Calculated properties

- Nb on W's site in amorphous WSi2, mean over sites: r2SCAN (remark: a learned potential made the glass) Nb Bader charge 0.91 e, Bader atomic volume of Nb 13.4 Å³, Nb magmom 0 Bohr magnetons, distance between Nb and the closest atom 2.51 Å
- hexagonal zirconium boride [P6/mmm, no. 191], niobium diffusing by the vacancy mechanism, Zr-site substitutional–vacancy pair, vacancy also on the Zr site: r2SCAN Bader charge of Nb in the lowest-energy configuration 1.37 e, magnetic moment of the niobium atom in the minimum-energy configuration 0 Bohr magnetons, defect relaxation volume in the ground state -7.4 Å³, shortest Nb-B distance in the lowest-energy state 2.52 Å, shortest Nb-Zr distance in the lowest-energy state 3.15 Å
- Ni2Si [Pnma], Nb migration by the vacancy mechanism, on Ni's site, paired with a vacancy of Ni, axes b < a < c: r2SCAN Bader charge of Nb in the lowest-energy configuration 1.14 e, magnetic moment of the niobium atom in the minimum-energy configuration 0 Bohr magnetons, defect relaxation volume in the ground state 5.0 Å³, shortest Nb-Si distance in the lowest-energy state 2.53 Å, shortest Nb-Ni distance in the lowest-energy state 2.62 Å
- orthorhombic iridium monosilicide [Pnma, no. 62], niobium diffusing by the vacancy mechanism, Ir-substitutional, in a pair with V_Ir, axes chosen so that c > a > b: r2SCAN Bader charge of Nb in the lowest-energy configuration 1.33 e, magnetic moment of the niobium atom in the minimum-energy configuration 0 Bohr magnetons, defect relaxation volume in the ground state 0.2 Å³, shortest Nb-Si distance in the lowest-energy state 2.53 Å, shortest Nb-Ir distance in the lowest-energy state 2.67 Å
- Nb interstitial in a-TiB2, relaxed from the largest voids, site-averaged: r2SCAN (remark: a learned potential made the glass) net atomic charge of Nb at its resting site from Bader analysis 1.07 e, V_B(Nb), relaxed site 14.0 Å³, Nb magnetic moment at the energy minimum 0 Bohr magnetons, nearest-neighbor distance of Nb in the relaxed structure 2.29 Å
- Nb interstitial in a-Mo2C, relaxed from the largest voids, site-averaged: r2SCAN (remark: a learned potential made the glass) Q_B(Nb) at the TS of the lowest-E_a hop 1.04 e, V_B(Nb) at the TS of the lowest-E_a hop 14.0 Å³, Nb magmom at the transition state of the easiest hop 0 Bohr magnetons, Nb nearest-neighbor distance in the transition state of the easiest hop 2.20 Å
- cubic ruthenium monoaluminide [Pm-3m, no. 221], niobium diffusing by the vacancy mechanism, initial configuration Nb on Ru site plus V(Ru), ground-state pair has Nb shifted to the Al site: r2SCAN Bader charge on Nb at the saddle point 1.08 e, magnetic moment of Nb at the transition state 0 Bohr magnetons, V_rel (saddle point) 11.3 Å³, shortest Nb-Ru interatomic distance at the saddle point 2.39 Å, shortest Nb-Al interatomic distance at the saddle point 2.81 Å
- tetragonal Ti2CN [I41/amd, no. 141], niobium diffusing by the vacancy mechanism, atomically ordered alloy, impurity substituting for titanium and paired with a vacant titanium site: r2SCAN Bader charge of Nb in the lowest-energy configuration 2.00 e, magnetic moment of the niobium atom in the minimum-energy configuration 0 Bohr magnetons, defect relaxation volume in the ground state 0.8 Å³, shortest Nb-N distance in the lowest-energy state 2.10 Å, shortest Nb-C distance in the lowest-energy state 2.12 Å
- hydroxylated α-Al2O3(0001) termination with 15.3 μ-OH/nm², Nb atom (bonded to 5 Cl, and to O of the surface) of intact adsorbed NbCl5, 0.73 nm⁻² coverage: r2SCAN on r2SCAN+rVV10 geometries (remark: a bond of the surface opens) atoms-in-molecules (AIM) charge on Nb in the ground state 2.51 e
- orthorhombic molybdenum mononitride [Pnma, no. 62], diffusion of interstitial niobium, axes b < c < a: r2SCAN Bader charge on Nb at the saddle point 1.79 e, magnetic moment of Nb at the transition state 0 Bohr magnetons, V_rel (saddle point) 26.6 Å³, shortest Nb-N interatomic distance at the saddle point 2.12 Å, shortest Nb-Mo interatomic distance at the saddle point 2.70 Å